Relaxed structures from a DFT study of the gas-phase protolysis ReF6 + H2O2 → Re(OOH)F5 + HF

They can include metastable forms and fragments. Learned potentials proposed many of the starting structures.

A free molecule (5 F, 1 H, 2 O and 1 Re atoms, doublet), relaxed in ωB97X-D3(BJ):
9
pbc="F F F"
Re 0.206 0.21 0.624
F -1.599 -0.031 0.829
F -0.084 2.022 0.648
F 0.507 -1.596 0.652
F 2.017 0.478 0.453
F 0.418 0.257 2.472
O 0.031 0.165 -1.227
O -0.798 -0.833 -1.749
H -0.698 -0.673 -2.703

The products' complex (6 F, 2 H, 2 O and 1 Re atoms, doublet), relaxed in ωB97X-D3(BJ):
11
pbc="F F F"
Re -0.552 0.694 -0.191
F -0.285 -0.253 1.449
F -2.162 1.341 0.441
F -0.826 1.494 -1.82
F 1.292 -2.123 0.853
F -1.611 -0.729 -0.688
F 0.033 2.253 0.62
O 1.346 0.662 -0.454
H 0.715 -1.584 1.389
O 0.899 -0.503 -1.114
H 1.15 -1.252 -0.485
